Calculated properties

| Compound | Space group | System | Method | Result |
|---|---|---|---|---|
| Au4In3Sn3Sb2 | Cm, monoclinic | neutral Sn antisite on the In site (site 3 of 3), 36-atom simulation cell | r²SCAN+SOC | density of states within about 0.4 eV of the Fermi level 0.376 states/eV per atom |
| Cu3Au-type VIr3 | - | Sb-for-vanadium substitution, site fraction 1/8 | PBEsol | density of states within about 0.4 eV of the Fermi level 0.627 states/eV per atom |
| Co3Ni | P63/mmc | - | PBEsol | density of states within about 0.4 eV of the Fermi level 0.830 states/eV per atom; spin polarisation near the Fermi level -53.46 %; largest spin moment on one atom 1.693 μB |
| Y4CTe2 | P-1, triclinic | - | PBEsol | density of states within about 0.4 eV of the Fermi level 0.687 states/eV per atom |